Simulation summary

Pd5AuC2 (C2) by r2SCAN => atomic volume 13.5 Å³/atom
tetragonal SbVO₄ (I4₁/a, #88) by SCAN => E_form -2.04 eV per atom
monoclinic Ge₄Se₃Te (Pm, #6) by r2SCAN+rVV10 => cell length a 4.588 Å, cell parameter along the b axis 3.888 Å, unit cell dimension c 11.15 Å, theoretical density 5.469 g/cm³, mean nearest-neighbor separation 2.573 Å, β (conventional cell) 90.28 deg
BaEuAg2Cu2Ge4 (C222), +1% uniaxial strain along [001] by CHGNet 0.3.0 (machine-learned potential) => strain energy Es 0.114 meV/atom, uniaxial tensile stress (negative in compression) 0.184 GPa
cubic Fr₂TeCl₆ (Fm-3m, #225), ε_biax = +2.4% in the (110) plane by LAK (remark: doubtful) => directional harmonic mean hole mass ⟨1/mh*⟩⁻¹ 2.211 m₀
orthorhombic TaV₃Pd₄ (Amm2, #38) by r2SCAN => density of states N(E) averaged over approximately EF ± 0.4 eV 0.843 states/eV per atom, energy per atom referenced to the I4mm atomic arrangement -14.46 meV/atom
orthorhombic HfTi₂SiO₈ (Immm, #71) by r2SCAN => atomic volume 10.2 Å³/atom
MnPb4 (Fmmm), +2% biaxial strain in the (001) plane by PBEsol (remark: not the ground state) => magnetization M 0.00 Bohr magnetons per atom
rhombohedral V₂AlC (R3m, #160) by PBEsol => density of states N(E) averaged over approximately EF ± 0.2 eV 0.534 states/eV per atom, ⟨vF⟩ 3.190 10⁵ m/s, relative energy vs. the P63/mmc polymorph 11.91 meV/atom
Sc8ZrN6 (R-3), at 3 GPa by r2SCAN => atomic volume 13.9 Å³/atom
tetragonal PbHg₂ZnTe₄ (I-4, #82) by PBEsol (remark: without LO-TO splitting) => highest optical phonon frequency at Γ 165 cm⁻¹
rhombohedral Pb₄MgS₂Se₃ (R-3m, #166) by PET-OMat-S (machine-learned potential) => elastic constant C44 35.51 GPa, VRH Poisson's ratio 0.294, aggregate compressional wave velocity VP 3.397 km s⁻¹, transverse elastic wave velocity in the polycrystal 1.836 km s⁻¹, θD from elastic constants 203.5 K